WF6 on bare h-La2O3(0001) (coverage 0.83 per nm², intact) was studied in ωB97M-V//r2SCAN+rVV10 (remark: not checked against measurements; a bond of the surface opens), where its adsorption energy, defined as E(adsorbate/surface) − E(surface) − E(free adsorbate) equals -2.86 eV.
Within BEEF-vdW + harmonic transition-state theory on rescaled rev-vdW-DF2 geometries and vibrations, outward diffusion of O at the ferromagnetic Co(0001) surface (2.1 O atoms/nm², from its most stable site 2.15 to 4.3 Å deep to that up to 2.15 Å deep) is found to have a decimal logarithm of the rate constant k in reciprocal seconds at 200 °C of -4.5, a decimal logarithm of the rate constant k in reciprocal seconds at 300 °C of -1.5 and a decimal logarithm of the rate constant k in reciprocal seconds at 400 °C of 0.7.
Butylphosphonic acid adsorbed on bare cubic TaN(100), distorted (1.54 nm² cell) was studied in r2SCAN+rVV10 (remark: a structure isn't fully relaxed; the adsorbed molecule has all but reacted; the ideal slab's distortion is peculiar to this cell), where its change in the cell's dipole moment on adsorption (positive if its positive end points outward) equals 0.50 e Å, its work function change upon adsorption equals -0.63 eV, its ΔZPE for adsorption equals 0.07 eV and its entropy change upon adsorption within the harmonic approximation, T = 250 °C, p = 1 bar equals -240 J/(mol K).
An O atom (neighbours Zn at 1.92 Å (which has 4 O), In at 2.00 Å (4 O), In at 2.08 Å (5 O); 2.39 Å from the defect) at an O vacancy (charge +2; the missing O was bonded to 3 In; nearest metals In at 2.4 Å, In at 2.6 Å, In at 2.9 Å, Zn at 3.1 Å and In at 4.0 Å) in low-density a-InGaZnO4 (ρ = 4.75 g/cm³) was studied in HSE06 ΔSCF on r2SCAN geometries (remark: not checked against measurements; a learned potential made the glass; without the cell's charged background, about 0.2 eV higher per unit of positive charge), where its XPS chemical shift ΔE_b of the O 1s level relative to its mean in the defect-free film equals 0.48 eV.
Within r2SCAN on HSE06 geometries, a vacancy of O in HfZrO4 (Pc) (polar orthorhombic phase, Hf and Zr in alternate (001) planes, charge -1, spin 1/2, on the O site with 2 Hf and 2 Zr at a mean 2.19 Å, about C1 symmetry, nucleus: Hf with 6 O at 2.05 to 2.21 Å, 3.26 Å from the atom with the most spin) is found to have an atomic spin population (Voronoi partitioning) of 0.063 electrons.
Within RPBE//r2SCAN+rVV10, the ligand transfer F* + SiHCl(CH3)2 → Cl* + SiHF(CH3)2, which hands Cl to a top Si atom (originally bonded to 3 O and 1 F) on α-cristobalite SiO2(101) with 4.9 F atoms per nm² (1.63 nm² cell) (remark: r2SCAN+rVV10 missed its lab check on barriers) is found to have an intrinsic activation energy (relative to the adsorbed reactant) of 1.93 eV, a transition state energy with respect to the separated reactants of 2.14 eV, a reverse barrier from the adsorbed products of 1.79 eV and a max_(i<j) (E_j − E_i) along the reaction path, including desorption of 2.14 eV.
Within a collision-limit estimate on ωB97M(2)//PBE0-D3(BJ), the gas-phase reaction Co(mmp)3 → Co(mmp)2 + mmp (mmp: 1-methoxy-2-methyl-2-propoxo) (remark: not checked against measurements; a ground state's spin is unsure) is found to have an upper limit of log10 k∞ (k∞ in s⁻¹) at 200 °C of -0.7, an upper limit of log10 k∞ (k∞ in s⁻¹) at 300 °C of 3.1 and an upper limit of log10 k∞ (k∞ in s⁻¹) at 400 °C of 5.8.
Within ωB97M-V/SMD//B3LYP-D4 with 12 explicit outer waters and a learned potential's vibrations, the aqueous conversion of [PbF2(H2O)] (trigonal pyramidal, singlet) to [PbF2(H2O)2] (seesaw, singlet) (balanced by liquid water) (remark: not checked against measurements; unsure by about 10 kJ/mol) is found to have a standard-state Gibbs free energy change (25 °C) of 12.0 kJ/mol.
Within RPBE//rev-vdW-DF2, BH2* → BH* + H* on Mo(321) is found to have a transition-state energy relative to the adsorbed reactant of 0.35 eV.
InCl3 on Si(100)-(2×1) with each dimer atom capped by a single H (coverage 0.85 per nm², reacted: 1 of its Cl on 1 Si, its In on 1 Si, inserted into a surface bond, and in the surface 1 Si-Si bond opened) was studied in HSE06-D3//r2SCAN+rVV10 (remark: not checked against measurements; counts from the monomer, though the vapour can be largely dimers; other products may be lower), where its E_ads for reactive adsorption from the gas phase (negative if exothermic) equals -1.14 eV.
Within r2SCAN+rVV10, a free-standing (-111) slab of monoclinic (P21/c) HfO2 with 6 cation layers (bare, doped with 2 Nd for Hf and 1 O vacancy per 44 Å² cell, dopants in the middle layers) (remark: not checked against measurements) is found to have a solution energy (taking up hexagonal Nd2O3 and giving off monoclinic HfO2) of 0.990 eV per Nd and an absolute change in vacuum-level offset upon doping of 0.44 eV.
Bis(ethylcyclopentadienyl)ruthenium adsorbed on a full inhibitor layer of (dimethylamino)trimethylsilane (bound by SiMe3(NMe2) → SiC5H14N* + ½ H2; 2.0 per nm²), less one molecule per cell, on clean W(110) surface (1.48 nm² cell) was studied in optB88-vdW//r2SCAN+rVV10 (remark: not checked against measurements), where its molecular adsorption energy (negative if bound) equals -1.30 eV.
Within rev-vdW-DF2, acetic acid adsorbed on bare Pd(111) (coverage 0.95 per nm², intact) (remark: the same calculation in r2SCAN+rVV10 missed its lab check) is found to have an adsorption energy, defined as E(adsorbate/surface) − E(surface) − E(free adsorbate) of -0.69 eV.
Na_Ta substitutional defect in amorphous Ta50Si20N30 (mean over sites) was studied in RPBE on r2SCAN geometries (remark: not checked against measurements; a learned potential made the glass; some hops differ from the host atom's; sites were chosen for an easy hop of the host's atom), where its vacancy binding energy, E_b, with a neighbouring Ta vacancy (positive if attractive) equals 0.53 eV.
Interstitial As in Pb2ZrTiO6 (R3m) was studied in DD-RSH-CAM (remark: the guest may have taken a host atom's site), where its As–Ti nearest-neighbour bond length for charge -3 equals 2.47 Å.
a near-interface Si dangling bond with three N back-bonds at Si3N4 on both polar faces of Al0.25Ga0.75N (5.1 Å into the amorphous Si3N4 from interface 2, the N face, (000-1), of Al0.25Ga0.75N against Si3N4, total charge 0, reaction: Si-H + HF → Si-F + H2) was studied in HSE06 (remark: one path at one site in one model; not checked against measurements), where its forward activation energy equals 1.74 eV, its reverse barrier equals 0.76 eV and its reaction energy equals 0.98 eV.
Within scalar-relativistic r2SCAN, a pair of neutral Se and Ag atoms in vacuum (lowest electronic state found, classical scattering by the repulsive part of the potential, Ag striking Se at rest, by laboratory energy) (remark: not checked against measurements) is found to have a cross-section for nuclear stopping at an energy of 237 eV of 520 eV Å², a cross-section for nuclear stopping at an energy of 710 eV of 1020 eV Å², a cross-section for nuclear stopping at an energy of 2366 eV of 1890 eV Å² and a cross-section for nuclear stopping at an energy of 7098 eV of 2970 eV Å².
gaseous Rh(EtCp)(CO) (name: carbonyl(ethylcyclopentadienyl)rhodium) was studied in PBE0-D3(BJ)//ωB97X-D3(BJ) (remark: a ground state's spin is unsure), where its S–T gap E_triplet − E_singlet (without ZPVE) equals 0.06 eV.
Within one-shot HSE06 on r2SCAN+rVV10 orbitals and geometries, an unsupported ultrathin film of alpha-phase Ga2O3 (corundum, R-3c) consisting of 6 cation layers parallel to (11-20) (indexed on a 5.0 × 5.0 × 13.4 Å cell, bare) (remark: not checked against measurements; the k-mesh can miss a band edge) is found to have an electron affinity from the bulk CBM, averaged over both surfaces of 4.57 eV.
An O interstitial (O_{i}) in alpha-Ta (in the lowest form on its migration path) was studied in r2SCAN (remark: the same calculation in PBEsol missed its lab check), where its relaxation volume equals 6.4 Å³.
wurtzite-type GaN substituted with calcium on 6.25% of the cation sites and compensating nitrogen vacancies on 2.08% of the nitrogen sites (stress-free, one quasi-random Ga45Ca3N47 cell, uniform polarization reversal through the layered hexagonal structure) was studied in HSE06 on r2SCAN+rVV10 geometries (remark: not checked against measurements), where its ferroelectric switching energy barrier equals 408.7 meV per formula unit.
Within r2SCAN, interstitial H in amorphous In-Zn oxide (In:Zn = 1:1) (mean over samples) (remark: a learned potential made the glass; not checked against measurements; the RPA puts such levels lower in energy; some of its traps are shallow in r2SCAN, and may ionise in a larger cell) is found to have an E_c − E(+1/-1), lowest-energy site for each charge state of -0.93 eV.
surface decomposition of CH3OH* to CH3O* + H* on the Si termination of tetragonal-phase MoSi2(112) was studied in RPBE//rev-vdW-DF2, where its transition-state energy relative to the adsorbed reactant equals 0.52 eV and its transition-state energy relative to the gas-phase reactant equals 0.32 eV.
hexagonal zirconium osmium germanide ZrOsGe (P-62m) (r2SCAN structure) was studied in HSE06, where its Fermi velocity averaged over the Fermi surface equals 6.21 ×10⁵ m/s.